First-principles data

Task: estimate the r2SCAN+rVV10 result for K$_3$Cr$_2$P$_3$S$_{12}$ [No. 14].
Answer: net magnetization 0.00 μB/atom

Task: estimate the r2SCAN result for Ba2Zn2In [Cmmm].
Answer: Ba 5p orbital occupancy per atom 6.0, occupied Ba 5p band centre relative to E$_F$ -14.03 eV, Zn 3d orbital occupancy per atom 10, occupied Zn 3d band centre relative to E$_F$ -7.47 eV, In 5s orbital occupancy per atom 1.7 and occupied In 5s band centre relative to E$_F$ -4.98 eV

Q: What does r2SCAN give for Heusler Cu$_2$ZrAl?
A: The wavelength at the reflectance minimum is 450 nm and the dip reflectivity R$_{dip}$ is 36 %.

Q: What does r2SCAN give for Li2InIO6 [R3]?
A: The conduction-band effective mass parallel to the ab plane is 0.56 m_0 and the m$_e$*[001] is 0.42 m_0.

Task: estimate the r2SCAN result for LaCuGa$_3$ [No. 107].
Answer: imaginary dielectric function ε$_2$ (interband only) at 3 eV 17 and imaginary dielectric function ε$_2$ (interband only) at 5 eV 7.7

Task: estimate the r2SCAN+U result for Tl$_2$PbNpF$_8$ [No. 119].
Answer: F 2p orbital occupancy per atom 5.5 and occupied F 2p band centre relative to the VBM -3.54 eV

Q: What does r2SCAN give for SrLaAg2 [P4/mmm]?
A: The shortest La–Ag bond length is 3.24 Å and the shortest Sr–Ag bond length is 3.46 Å.

Task: estimate the r2SCAN+rVV10 result for CsK$_2$OCl [No. 123].
Answer: ΔH$_f$ -1.57 eV/atom

Task: estimate the r2SCAN result for Pd$_3$Pt$_3$Ag$_2$ [No. 12].
Answer: 4d-projected local density of states at the Fermi level per eV per palladium atom 1.33, 5d-projected local density of states at the Fermi level per eV per platinum atom 1.52 and 4d-projected local density of states at the Fermi level per eV per silver atom 0.16

Q: What does r2SCAN give for Mo2Ga [I4/mmm]?
A: The absolute value of the nuclear quadrupole coupling constant of gallium is 20.0 MHz and the highest-frequency Ga NQR line is 9.98 MHz.

Q: What does r2SCAN give for IrZnSr₂O₆ [No. 87]?
A: The Ir spin moment magnitude (with SOC) is 1.07 μB and the O spin moment magnitude (with SOC) is 0.16 μB.

Task: estimate the r2SCAN result for Zr3Zn2Al4 [C2/m].
Answer: shortest Zn–Al bond length 2.48 Å and shortest Zr–Al bond length 2.96 Å

Q: What does r2SCAN give for Nb$_4$SnGeB$_2$ [No. 187]?
A: The Ge 4s orbital occupancy per atom is 1.3, the occupied Ge 4s band centre relative to E$_F$ is -8.69 eV, the Ge 4p orbital occupancy per atom is 2.7, the occupied Ge 4p band centre relative to E$_F$ is -2.84 eV, the B 2p orbital occupancy per atom is 2.4 and the occupied B 2p band centre relative to E$_F$ is -2.99 eV.

Task: estimate the r2SCAN result for YMg$_2$In$_3$ [No. 65].
Answer: volume 23.6 Å³ per atom

Task: estimate the r2SCAN+U result for K5CrO4F2 [Amm2].
Answer: average chromium spin moment with its induced spin polarisation included 1 μB

Task: estimate the r2SCAN result for La6Ag5Sn [Immm].
Answer: 5d-projected local density of states at the Fermi level per eV per lanthanum atom 1.51, 4f-projected local density of states at the Fermi level per eV per lanthanum atom 0.11, 4d-projected local density of states at the Fermi level per eV per silver atom 0.091, 5s-projected local density of states at the Fermi level per eV per tin atom 0.027 and 5p-projected local density of states at the Fermi level per eV per tin atom 0.30